Simulation summary

gadolinium-doped ZrO₂, monoclinic P21/c polymorph, 12.5% cation-site substitution, 3.12% of O sites vacant as compensation (epitaxially strained to the (001) plane of the polar phase at -2% biaxial strain, in its own lowest-energy orientation, single Zr₂₈Gd₄O₆₂ SQS) was studied in r²SCAN+rVV10, where its CN_eff(Gd) equals 6.6, its average bond distance of Gd to its bonded neighbors equals 2.297 Å, its CN_eff(Zr) equals 6.4, its average bond distance of Zr to its bonded neighbors equals 2.118 Å, its CN_eff(O) equals 3.3 and its average bond distance of O to its bonded neighbors equals 2.131 Å.
Within r²SCAN+rVV10, tetragonal (P42/nmc) HfO₂ co-doped with 12.5 at.% Gd and 12.5 at.% Nb (cation basis) (cell and ions relaxed to zero stress, single Hf₂₄Gd₄Nb₄O₆₄ SQS cell) is found to have a CN_eff(Gd) of 7.8, an average bond distance of Gd to its bonded neighbors of 2.344 Å, a CN_eff(Hf) of 6.7, an average bond distance of Hf to its bonded neighbors of 2.140 Å, a CN_eff(Nb) of 4.3 and an average bond distance of Nb to its bonded neighbors of 1.917 Å.
Within r²SCAN+rVV10, Hf₀.₅Zr₀.₅O₂ (polar orthorhombic Pca2₁) doped with Gd on 6.25% of the cation sublattice and charge-balanced by vacancies on 1.56% of O sites (epitaxially strained to the (111) plane of the polar phase at -2% biaxial strain, in its own lowest-energy orientation, single Hf₁₅Zr₁₅Gd₂O₆₃ SQS) is found to have a CN_eff(Gd) of 6.4, an average bond distance of Gd to its bonded neighbors of 2.278 Å, a CN_eff(Hf) of 6.7, an average bond distance of Hf to its bonded neighbors of 2.118 Å, a CN_eff(Zr) of 6.6 and an average bond distance of Zr to its bonded neighbors of 2.129 Å.
the tetragonal P42/nmc phase of Hf₀.₅Zr₀.₅O₂ with Gd (12.5% of cation sites) and Ti (6.25% of cation sites), charge-balanced by vacancies on 3.12% of the O sublattice (cell and ions relaxed to zero stress, single Hf₁₃Zr₁₃Gd₄Ti₂O₆₂ SQS cell) was studied in r²SCAN+rVV10 (remark: the tetragonal cell is distorted, and is tetragonal only on average), where its CN_eff(Gd) equals 7.4, its average bond distance of Gd to its bonded neighbors equals 2.337 Å, its CN_eff(Hf) equals 6.8, its average bond distance of Hf to its bonded neighbors equals 2.141 Å, its CN_eff(Zr) equals 6.5 and its average bond distance of Zr to its bonded neighbors equals 2.143 Å.
ZrO₂ (polar orthorhombic Pca2₁) doped with Gd on 6.25% of the cation sublattice and charge-balanced by vacancies on 1.56% of O sites ((001) film, in-plane biaxial strain +3%, a single quasi-random Zr₃₀Gd₂O₆₃ configuration) was studied in r²SCAN+rVV10, where its CN_eff(Gd) equals 6.9, its average bond distance of Gd to its bonded neighbors equals 2.351 Å, its CN_eff(Zr) equals 6.3, its average bond distance of Zr to its bonded neighbors equals 2.153 Å, its CN_eff(O) equals 3.2 and its average bond distance of O to its bonded neighbors equals 2.161 Å.
Within r²SCAN+rVV10, HfO₂ (polar orthorhombic Pca2₁) doped with Gd on 12.5% of the cation sublattice and charge-balanced by vacancies on 3.12% of O sites ((111) film, in-plane biaxial strain +2%, a single quasi-random Hf₂₈Gd₄O₆₂ configuration) is found to have a CN_eff(Gd) of 6.7, an average bond distance of Gd to its bonded neighbors of 2.329 Å, a CN_eff(Hf) of 6.4, an average bond distance of Hf to its bonded neighbors of 2.131 Å, a CN_eff(O) of 3.3 and an average bond distance of O to its bonded neighbors of 2.147 Å.
Gd-doped tetragonal (P42/nmc) ZrO₂ with Gd on 18.8% of cation sites and compensating vacancies on 4.69% of O sites (cell and ions relaxed to zero stress, single Zr₂₆Gd₆O₆₁ SQS cell) was studied in r²SCAN+rVV10 (remark: the tetragonal cell is distorted, and is tetragonal only on average; nearer to cubic than to tetragonal), where its CN_eff(Gd) equals 7.8, its average bond distance of Gd to its bonded neighbors equals 2.351 Å, its CN_eff(Zr) equals 6.7, its average bond distance of Zr to its bonded neighbors equals 2.157 Å, its CN_eff(O) equals 3.5 and its average bond distance of O to its bonded neighbors equals 2.184 Å.
tetragonal (P42/nmc) Hf0.5Zr0.5O2 with Gd on 6.25% of the cation sites, Si on 3.12% of the cation sites and compensating vacancies on 1.56% of the O sites (stress-free, one quasi-random Zr15Hf14Gd2SiO63 cell) was studied in r²SCAN+rVV10, where its CN_eff(Gd) equals 7.8, its average bond distance of Gd to its bonded neighbors equals 2.347 Å, its CN_eff(Hf) equals 6.7, its average bond distance of Hf to its bonded neighbors equals 2.145 Å, its CN_eff(Zr) equals 6.5 and its average bond distance of Zr to its bonded neighbors equals 2.142 Å.
Within r²SCAN+rVV10, antipolar o-ZrO₂ (Pbca) with 3.12% of cation sites occupied by Gd and 3.12% by Nb (cell and ions relaxed to zero stress, single Zr₃₀GdNbO₆₄ SQS cell) is found to have a CN_eff(Gd) of 6.9, an average bond distance of Gd to its bonded neighbors of 2.295 Å, a CN_eff(Zr) of 6.8, an average bond distance of Zr to its bonded neighbors of 2.150 Å, a CN_eff(Nb) of 6.6 and an average bond distance of Nb to its bonded neighbors of 2.051 Å.
gadolinium-doped Hf₀.₅Zr₀.₅O₂, monoclinic P21/c polymorph, 6.25% cation-site substitution, 1.56% of O sites vacant as compensation (cell and ions relaxed to zero stress, single Hf₁₅Zr₁₅Gd₂O₆₃ SQS cell) was studied in r²SCAN+rVV10, where its CN_eff(Gd) equals 6.8, its average bond distance of Gd to its bonded neighbors equals 2.294 Å, its CN_eff(Hf) equals 6.6, its average bond distance of Hf to its bonded neighbors equals 2.124 Å, its CN_eff(Zr) equals 6.6 and its average bond distance of Zr to its bonded neighbors equals 2.138 Å.
gadolinium-doped HfO₂, monoclinic P21/c polymorph, 6.25% cation-site substitution, 1.56% of O sites vacant as compensation (epitaxially strained to the (111) plane of the polar phase at +3% biaxial strain, in its own lowest-energy orientation, single Hf₃₀Gd₂O₆₃ SQS) was studied in r²SCAN+rVV10, where its CN_eff(Gd) equals 6.7, its average bond distance of Gd to its bonded neighbors equals 2.293 Å, its CN_eff(Hf) equals 6.6, its average bond distance of Hf to its bonded neighbors equals 2.124 Å, its CN_eff(O) equals 3.3 and its average bond distance of O to its bonded neighbors equals 2.129 Å.
Within r²SCAN+rVV10, monoclinic (P21/c) Hf0.25Zr0.75O2 with Gd on 12.5% of the cation sites and compensating vacancies on 3.12% of the O sites (stress-free, one quasi-random Zr21Hf7Gd4O62 cell) is found to have a CN_eff(Gd) of 6.7, an average bond distance of Gd to its bonded neighbors of 2.311 Å, a CN_eff(Zr) of 6.5, an average bond distance of Zr to its bonded neighbors of 2.136 Å, a CN_eff(Hf) of 6.5 and an average bond distance of Hf to its bonded neighbors of 2.122 Å.
the tetragonal P42/nmc phase of Hf₀.₅Zr₀.₅O₂ with Gd (12.5% of cation sites) and Si (6.25% of cation sites), charge-balanced by vacancies on 3.12% of the O sublattice (cell and ions relaxed to zero stress, single Hf₁₃Zr₁₃Gd₄Si₂O₆₂ SQS cell) was studied in r²SCAN+rVV10 (remark: the tetragonal cell is distorted, and is tetragonal only on average), where its CN_eff(Gd) equals 7.5, its average bond distance of Gd to its bonded neighbors equals 2.343 Å, its CN_eff(Hf) equals 6.6, its average bond distance of Hf to its bonded neighbors equals 2.136 Å, its CN_eff(Zr) equals 6.5 and its average bond distance of Zr to its bonded neighbors equals 2.142 Å.
antipolar orthorhombic (Pbca) ZrO2 with Gd on 12.5% of the cation sites, Si on 6.25% of the cation sites and compensating vacancies on 3.12% of the O sites (stress-free, one quasi-random Zr26Gd4Si2O62 cell) was studied in r²SCAN+rVV10, where its CN_eff(Gd) equals 7.0, its average bond distance of Gd to its bonded neighbors equals 2.343 Å, its CN_eff(Zr) equals 6.4, its average bond distance of Zr to its bonded neighbors equals 2.135 Å, its CN_eff(Si) equals 4.4 and its average bond distance of Si to its bonded neighbors equals 1.693 Å.